crystal; symmetry; case; lab value; method; remark; result
orthorhombic MgGaAl; Imma, #74; -; -; HISS; -; calculated energy gap 0.00 eV
tetragonal CaAgCuSi2; I-4m2, #119; at 3 GPa; -; PBEsol; -; mean atomic volume 16.7 Å^3/atom
wurtzite MgSe; P63mc; +1.2% biaxial strain in the (11-20) plane; unstrained MgSe (zincblende, F-43m): band gap = 4.0 eV; DD-r2SCANH; -; calculated energy gap 4.42 eV
orthorhombic ordered Ga0.4Al0.6As0.6Sb0.4; Imm2, #44; -; -; HSE06; without LO-TO splitting; ω_max(Γ) 372 cm^-1